scandium trialuminide (111) in contact with B-ended vanadium diboride (0001) / r2SCAN+rVV10 / ideal work of separation (W_sep): 3.28 J/m^2 / metal–substrate work of adhesion Wa (not exceeding 2σ_metal): 3.00 J/m^2 / contact angle: 0 degrees / separation between the metal and substrate slabs: 1.83 Å
calcium in contact with gallium nitride (0001) / r2SCAN with HSE06 band edges (remark: this method failed its lab check) / barrier height ΦBn: 1.06 eV / barrier height ΦBp: 2.10 eV
chromium monoboride in contact with AlGaAs2(110) / r2SCAN with HSE06 band edges (remark: this method failed its lab check) / barrier height ΦBn: 0.68 eV / barrier height ΦBp: 1.06 eV
Hf3Zr on amorphous Al2O3 / r2SCAN with HSE06 band edges (remark: a learned potential made the glass; doubtful) / barrier height ΦBp: 4.768 eV
rhodium in contact with N-terminated diamond(100) / r2SCAN / interfacial energy σ: 3.90 J/m^2
Cmcm Pd3S(001)/Pm-3m ruthenium aluminide (110) interface / r2SCAN+rVV10 / separation work: 3.45 J/m^2 / d_min (film–substrate): 2.26 Å / Φ(Pd3S) − Φ(RuAl): 0.38 eV
PbHf0.25Ti0.75O3/KTaO3 on PbHf0.25Ti0.75O3(001) / a dielectric-dependent hybrid + SOC (remark: this method failed a lab check: barrier for electrons) / conduction band step from PbHf0.25Ti0.75O3 to KTaO3: 0.215 eV
titanium nitride (001) in contact with beryllium oxide (10−10) / r2SCAN+rVV10 with HSE06 band edges / barrier height ΦBn: 4.25 eV
I4/mcm Zr2Ni(211)/P6_422 tantalum disilicide (10-10) interface / r2SCAN+rVV10 / separation work: 4.45 J/m^2 / d_min (film–substrate): 2.16 Å / Φ(Zr2Ni) − Φ(TaSi2): 0.24 eV
nickel(001) in contact with C-ended tungsten carbide (0001) / r2SCAN+rVV10 / separation between the metal and substrate slabs: 1.18 Å
TiIr3 in contact with AlGaN2(000-1) / r2SCAN with HSE06 band edges (remark: this method failed its lab check) / barrier height ΦBn: 1.97 eV / barrier height ΦBp: 2.21 eV
alumina/AlRu interface / r2SCAN (remark: a learned potential made the glass) / work function of the separated electrode: 4.150 eV / ideal work of separation with unrelaxed surfaces: 1.891 J/m^2
I-42d ZnSnP2(100) on F-43m GaAs(100), fit 2 / r2SCAN+rVV10 / separation work: 2.13 J/m^2 / closest approach of atoms across the junction: 2.37 Å / dipole at the interface: -0.51 eV
Ag(111) on ZrO2(210) (polar orthorhombic hafnia structure) / r2SCAN+rVV10 (remark: this method failed a lab check: a work of adhesion's change between two substrates) / ideal work of separation (W_sep): 0.83 J/m^2 / metal–substrate work of adhesion Wa (not exceeding 2σ_metal): 0.83 J/m^2 / contact angle: 109 degrees [experimental value: Ag on ZrO2: work of adhesion = 0.43 J/m² (liquid metal)]
P-3m1 tantalum hemicarbide (10-10)/Fm-3m calcium oxide (100) interface / r2SCAN+rVV10 / d_min (film–substrate): 2.14 Å / interfacial dipole energy: 3.22 eV
P6_3/mmc ruthenium(0001)/Cmc2_1 Mg2PN3(100) interface / r2SCAN+rVV10 / d_min (film–substrate): 2.28 Å / interfacial dipole energy: 2.48 eV
Ca2In in contact with AlGaN2(10-10) / r2SCAN / interfacial energy σ: 0.54 J/m^2
Pt3Zn on β-Ga2O3(100) / r2SCAN with HSE06 band edges (remark: this method failed its lab check) / barrier height ΦBn: 0.68 eV / barrier height ΦBp: 3.50 eV
P-3m1 Ta2C(01-11) on Fdd2 Ba3P4(110) / r2SCAN+rVV10 (remark: this method failed a lab check: work of separation) / separation work: 1.93 J/m^2
P4/mmm BaNb4O6(001)/Pnnm ruthenium diarsenide (101) interface / r2SCAN+rVV10 / d_min (film–substrate): 2.49 Å / interfacial dipole energy: -1.00 eV
P2_1/m niobium triselenide (10-1)/P-3m1 samarium oxysulfide (0001) interface / r2SCAN+rVV10 (remark: this method failed a lab check: work of separation) / separation work: 0.35 J/m^2
P2Si2O9/Ge7Sn gate stack / dielectric-dependent PBE0 (remark: a learned potential made the glass; this method failed its lab check) / computed energy gap of the insulator: 9.204 eV
P63mc BeO(0001)A on P63/mmc LiO(0001) / r2SCAN+rVV10 / separation work: 1.59 J/m^2 / d_min (film–substrate): 1.84 Å / interfacial dipole energy: 1.47 eV
B-for-Si substitution at the abrupt interface of SiO2 with (110)-oriented Si, 1.59 x 10^14 cm^-2 / r2SCAN (remark: a nearly equal site gives another shift; an idealized interface; this method failed its lab check) / ΔE_seg (bulk Si → interface): -0.07 eV